Simulation summary

Q: What does B2GP-PLYP-D3(BJ)//ωB97X-D3(BJ) give for the gas-phase dissociative ionization e⁻ + Sb(vinyl) → Sb⁺ + C2H3 + 2 e⁻ (remark: not checked against measurements; an atom's spin-orbit lowering may be too small)?
A: The thermochemical threshold at 0 K is 11.08 eV.

Task: estimate the PBE0-D3(BJ)//ωB97X-D3(BJ) result for the gas-phase ion-pair formation e⁻ + AlMe(NEt2) → Al(NEt2)⁺ + CH3⁻ + e⁻ (remark: not checked against measurements).
Answer: thermochemical threshold at 0 K 9.28 eV